Calculated properties

I adatom on Si-terminated tetragonal MoSi2(112) | detailed balance with unit sticking on optB88-vdW//rev-vdW-DF2 (remark: the same calculation in rev-vdW-DF2 missed its lab check on binding energies) | log10 of the desorption rate constant in s⁻¹ at 200 °C -14.7 | log10 of the desorption rate constant in s⁻¹ at 300 °C -9.7 | log10 of the desorption rate constant in s⁻¹ at 400 °C -6.2
N2 adsorbed on the Al/Ni termination of NiAl(110) | detailed balance with unit sticking on r2SCAN+rVV10//rev-vdW-DF2 (remark: the same calculation in rev-vdW-DF2 missed its lab check on binding energies) | log10 of the desorption rate constant in s⁻¹ at 200 °C 13.2 | log10 of the desorption rate constant in s⁻¹ at 300 °C 13.5 | log10 of the desorption rate constant in s⁻¹ at 400 °C 13.7
SiFI3 adsorbed on Si-terminated PtSi(011) (axes b < a < c) | detailed balance with unit sticking on optB88-vdW//rev-vdW-DF2 (remark: the same calculation in rev-vdW-DF2 missed its lab check on binding energies; a pose with a barely broken bond is lower; some starts fell apart, so it may be short-lived) | log10 of the desorption rate constant in s⁻¹ at 200 °C 9.8 | log10 of the desorption rate constant in s⁻¹ at 300 °C 11.0 | log10 of the desorption rate constant in s⁻¹ at 400 °C 11.9
SiBrCl3 adsorbed on the Si-terminated (112) surface of tetragonal WSi2 | detailed balance with unit sticking on rev-vdW-DF2 (remark: this method missed its lab check on binding energies) | log10 of the desorption rate constant in s⁻¹ at 200 °C 12.4 | log10 of the desorption rate constant in s⁻¹ at 300 °C 13.0 | log10 of the desorption rate constant in s⁻¹ at 400 °C 13.4
NH3 adsorbed on the Co/Si termination of CoSi(100) | detailed balance with unit sticking on optB88-vdW//rev-vdW-DF2 (remark: the same calculation in rev-vdW-DF2 missed its lab check on binding energies) | log10 of the desorption rate constant in s⁻¹ at 200 °C 4.0 | log10 of the desorption rate constant in s⁻¹ at 300 °C 6.0 | log10 of the desorption rate constant in s⁻¹ at 400 °C 7.4
TiF4 adsorbed on C54-TiSi2(111) with Si termination | detailed balance with unit sticking on rev-vdW-DF2 (remark: this method missed its lab check on binding energies) | log10 of the desorption rate constant in s⁻¹ at 200 °C 13.1 | log10 of the desorption rate constant in s⁻¹ at 300 °C 13.3 | log10 of the desorption rate constant in s⁻¹ at 400 °C 13.4
AlBr3 adsorbed on W(110) | detailed balance with unit sticking on RPBE//rev-vdW-DF2 (remark: the same calculation in rev-vdW-DF2 missed its lab check on binding energies; a pose with a barely broken bond is lower; some starts fell apart, so it may be short-lived) | log10 of the desorption rate constant in s⁻¹ at 200 °C 1.3 | log10 of the desorption rate constant in s⁻¹ at 300 °C 3.9 | log10 of the desorption rate constant in s⁻¹ at 400 °C 5.7
AlClF2 adsorbed on Al-terminated Al3Ti(110) | detailed balance with unit sticking on r2SCAN+rVV10//rev-vdW-DF2 (remark: the same calculation in rev-vdW-DF2 missed its lab check on binding energies) | log10 of the desorption rate constant in s⁻¹ at 200 °C -7.9 | log10 of the desorption rate constant in s⁻¹ at 300 °C -3.6 | log10 of the desorption rate constant in s⁻¹ at 400 °C -0.6
adsorbed CH3CH(CH3)CHC(CH3)CH3 on Ru(0001) | detailed balance with unit sticking on optB88-vdW//rev-vdW-DF2 (remark: the same calculation in rev-vdW-DF2 missed its lab check on binding energies) | log10 of the desorption rate constant in s⁻¹ at 200 °C 5.2 | log10 of the desorption rate constant in s⁻¹ at 300 °C 7.6 | log10 of the desorption rate constant in s⁻¹ at 400 °C 9.2
Si2H6 adsorbed on Si-terminated Mo3Si(110) | detailed balance with unit sticking on r2SCAN+rVV10//rev-vdW-DF2 (remark: the same calculation in rev-vdW-DF2 missed its lab check on binding energies; an adsorbate has partly split) | log10 of the desorption rate constant in s⁻¹ at 200 °C -1.6 | log10 of the desorption rate constant in s⁻¹ at 300 °C 1.7 | log10 of the desorption rate constant in s⁻¹ at 400 °C 4.1
adsorbed CH3CH2CHCH2 on Ir(211) | detailed balance with unit sticking on RPBE//rev-vdW-DF2 (remark: the same calculation in rev-vdW-DF2 missed its lab check on binding energies) | log10 of the desorption rate constant in s⁻¹ at 200 °C 7.0 | log10 of the desorption rate constant in s⁻¹ at 300 °C 8.8 | log10 of the desorption rate constant in s⁻¹ at 400 °C 10.1
C2H4 adsorbed on the Si/Ti termination of Ti5Si3(0001) | detailed balance with unit sticking on RPBE//rev-vdW-DF2 (remark: the same calculation in rev-vdW-DF2 missed its lab check on binding energies; its magnetic state may differ from rev-vdW-DF2's; the program warned about an electronic state) | log10 of the desorption rate constant in s⁻¹ at 200 °C 5.8 | log10 of the desorption rate constant in s⁻¹ at 300 °C 7.7 | log10 of the desorption rate constant in s⁻¹ at 400 °C 9.1
CH3N(CH3)CH2CHCH2 adsorbed on the Ni/Si termination of NiSi(111) | detailed balance with unit sticking on r2SCAN+rVV10//rev-vdW-DF2 (remark: the same calculation in rev-vdW-DF2 missed its lab check on binding energies) | log10 of the desorption rate constant in s⁻¹ at 200 °C -7.9 | log10 of the desorption rate constant in s⁻¹ at 300 °C -3.0 | log10 of the desorption rate constant in s⁻¹ at 400 °C 0.4
CH2CO adsorbed on Ni(111) | detailed balance with unit sticking on rev-vdW-DF2 (remark: this method missed its lab check on binding energies) | log10 of the desorption rate constant in s⁻¹ at 200 °C 3.0 | log10 of the desorption rate constant in s⁻¹ at 300 °C 5.5 | log10 of the desorption rate constant in s⁻¹ at 400 °C 7.2
NbBr5 on the Si-terminated (10-12) surface of NbSi2 | detailed balance with unit sticking on RPBE//rev-vdW-DF2 (remark: the same calculation in rev-vdW-DF2 missed its lab check on binding energies; some starts fell apart, so it may be short-lived) | log10 of the desorption rate constant in s⁻¹ at 200 °C 7.4 | log10 of the desorption rate constant in s⁻¹ at 300 °C 9.2 | log10 of the desorption rate constant in s⁻¹ at 400 °C 10.5
AlI3 adsorbed on the Al/Ir termination of IrAl(110) | detailed balance with unit sticking on rev-vdW-DF2 (remark: this method missed its lab check on binding energies) | log10 of the desorption rate constant in s⁻¹ at 200 °C -16.5 | log10 of the desorption rate constant in s⁻¹ at 300 °C -10.7 | log10 of the desorption rate constant in s⁻¹ at 400 °C -6.6